First-principles data

Q: What does MACE-MPA-0 (machine-learned potential) give for the (100) surface of GaAl2N3 (Cmc21) (14.1 Å film)?
A: The γ_surf is 2.07 J m-2.

Task: estimate the rev-vdW-DF2 result for the (100) surface of Ta2Se (P4/nmm) (8.4 Å film) (remark: doubtful: it includes the strain energy of another functional's geometry).
Answer: γ_surf 2.04 J m-2

Q: What does DFT-PBE give for the (110) surface of Na2SeO (P4/mmm) (8.2 Å film)?
A: The γ_surf is 0.40 J m-2.

Q: What does RPBE give for a (010)-oriented surface of C1 Ge1 Si2 (Cm) (8.5 Å film) (remark: doubtful: it includes the strain energy of another functional's geometry)?
A: The γ_surf is 0.82 J m-2.

Q: What does DFT-PBEsol give for a (10-10)-oriented surface of Al3 Cu2 Ni1 (P-3m1) (10.7 Å film)?
A: The γ_surf is 1.55 J m-2.

Q: What does MACE-MPA-0 (machine-learned potential) give for the (110) surface of ZnTe (F-43m) (10.9 Å film)?
A: The γ_surf is 0.20 J m-2.
As measured, the (110) surface of ZnTe (F-43m) has a surface energy of 0.56 J/m² ((110) face, fracture energy, fracture experiments).

Task: estimate the DFT-PBEsol result for the (001) surface of MgTa2O6 (P42/mnm) (9.2 Å film).
Answer: γ_surf 2.14 J m-2

Task: estimate the DFT-PBEsol result for a (11-20)-oriented surface of As1 Bi1 Ga2 (R3m) (4.2 Å film).
Answer: γ_surf 0.38 J m-2

Q: What does LAK give for a (10-11)-oriented surface of TiO2 (titania) (P6_222) (7.8 Å film) (remark: doubtful: it includes the strain energy of another functional's geometry)?
A: The γ_surf is 0.34 J m-2.
When TiO2 (rutile, P42/mnm) is measured, the mean surface energy is 2.2 J/m² (calorimetry).

Q: What does DFT-PBEsol give for a (111)-oriented surface of Cd1 H2 (Fm-3m) (17.5 Å film) (remark: doubtful: it includes the strain energy of another functional's geometry)?
A: The γ_surf is -0.66 J m-2.

Q: What does PET-OMat-S (machine-learned potential) give for the (010) surface of PtGe2 (Pnnm) (12.6 Å film)?
A: The γ_surf is 0.91 J m-2.

Q: What does PBE+D4 give for a (001)-oriented surface of B1 In2 (Pnnm) (5.7 Å film) (remark: doubtful: it includes the strain energy of another functional's geometry)?
A: The γ_surf is 0.90 J m-2.

Task: estimate the DFT-PBEsol result for the (010) surface of Ni2GeSi (Pmc21) (11.5 Å film) (remark: doubtful: it includes the strain energy of another functional's geometry).
Answer: γ_surf 2.37 J m-2

Q: What does CHGNet 0.3.0 (machine-learned potential) give for a (010)-oriented surface of MnP-type palladium monogermanide (3.6 Å film)?
A: The γ_surf is 0.87 J m-2.

Q: What does MACE-MPA-0 (machine-learned potential) give for the (100) surface of PbSiGe2 (Pmn21) (6.3 Å film)?
A: The γ_surf is 0.51 J m-2.

Task: estimate the PBE+rVV10L result for the (001) surface of Ti2Ag (I4/mmm) (17.8 Å film) (remark: doubtful: it includes the strain energy of another functional's geometry).
Answer: γ_surf 2.93 J m-2